Calculated properties

chalcopyrite ZnSiP2, mercury-for-zinc substitution, site fraction 1/10 by PBE0 → computed width of the largest electronic gap close to E_F 2.668 eV, computed energy gap between occupied and unoccupied states 2.668 eV [experimental value: undoped ZnSiP2 (I-42d): band gap = 2.14 eV (124 K, pseudodirect or indirect, weak, E perpendicular to c, possibly defect-related, absorption)]
Mg5Zn3 in P63/mcm by HISS → DOS within ~0.4 eV of E_F 0.287 states/eV per atom
Sr3ZnIn in Cmcm by v2-sregTM → DOS within ~0.2 eV of E_F 0.629 states/eV per atom
TiCoGe2 in P4/nmm, (100) surface, 7.4 Å film by PBEsol → specific surface energy 1.9 J/m^2
BaOsF6 (11-20) in R-3, 11.2 Å thick film by r2SCAN → nearest-neighbor distance averaged over all atoms 2.043 Å, separation of the film's two opposite outermost atomic planes 10.23 Å, shortest interatomic contact 1.888 Å
NaTmS2O8 (0 1 0) in P2_1/m, 10.3 Å thick film by PBEsol → maximum spin magnetic moment on a single atom 1.822 μB
Ru3PtGa4 (10-10) in R-3m, 3.7 Å thick film by PBEsol → DOS within ~0.2 eV of E_F 0.696 states/eV per atom
Ag5Sn in R32 by SevenNet-0 (machine-learned potential) → formation enthalpy 0.0 eV/atom